Compound & Space group & Method & Result \\
\hline
manganese titanium telluride MnTiTe$_{3}$ & R-3, no. 148 & r2SCAN+rVV10 & d ln M/d ln V 0.25; bulk modulus 49.3 GPa \\
lithium hafnium vanadium selenide Li$_{3}$HfV$_{2}$Se$_{6}$ & C2/m, no. 12 & r2SCAN & atomic volume 19 Å3/atom \\
Sr$_{2}$Ir$_{4}$Sn$_{3}$Bi intermetallic & P-4m2, no. 115 & r2SCAN & Ir–Sn nearest-neighbor distance 2.63 Å; Ir–Bi nearest-neighbor distance 2.70 Å; Sr–Sn nearest-neighbor distance 3.47 Å \\
titanium molybdenum carbide Ti$_{3}$MoC$_{3}$ & Cmcm, no. 63 & r2SCAN & N(E$_{F}$) 0.28 per eV per atom \\
barium calcium fluoride BaCa$_{2}$F$_{6}$ & C2/m, no. 12 & r2SCAN shifted to the HSE06 gap & direct optical absorption onset E$_{onset}$ at 1 μm⁻¹ 8.49 eV; calculated offset of the absorption onset above the band gap 0.16 eV; direct optical absorption onset E$_{onset}$ at 10 μm⁻¹ 9.60 eV; 589 nm absorption coefficient due to k-conserving transitions 0.00 per μm; ideal solar cell efficiency η (thickness L = 0.5 μm, direct absorption) 0.0 % \\
Bi$_{6}$ZnO$_{7}$(PO$_{4}$)$_{2}$ & C2, no. 5 & r2SCAN & stiffness matrix element C$_{46}$ 9.7 GPa \\
LiScTl$_{2}$ intermetallic & P4/mmm, no. 123 & r2SCAN & CIELAB lightness L* 83; CIE 1976 a* coordinate 0.00; b* 4; C*$_{ab}$ 4 \\
nickel palladium phosphide Ni$_{2}$Pd$_{4}$P$_{3}$ & Amm2, no. 38 & r2SCAN & mean Bader effective charge Q$_{B}$ of Ni 0.25 e; mean Bader effective charge Q$_{B}$ of Pd 0.03 e; mean Bader effective charge Q$_{B}$ of P -0.20 e \\
PdGe$_{14}$Si$_{17}$ & Pm, no. 6 & r2SCAN & occupation n_3p per Si atom 2.7; normalized first moment of the occupied Si 3p projected density of states about E$_{F}$ -3.98 eV \\
Cs3La3CeS8 & R-3m & r2SCAN+rVV10 & valence-band separation E$_{v1}$ − E$_{v2}$ 0.00 eV \\
lanthanum scandium rhodium oxide La$_{2}$ScRhO$_{6}$ & P2$_{1}$/c, no. 14 & r2SCAN & heat of formation -3.1 eV/atom \\
Fr$_{4}$As$_{2}$O$_{5}$ & Cm, no. 8 & r2SCAN+rVV10 & occupation n_4s per As atom 1.2; occupied As 4s band centre relative to the VBM -7.28 eV; occupation n_4p per As atom 1.9; occupied As 4p band centre relative to the VBM -3.66 eV; occupation n_2p per O atom 5.1; occupied O 2p band centre relative to the VBM -2.48 eV \\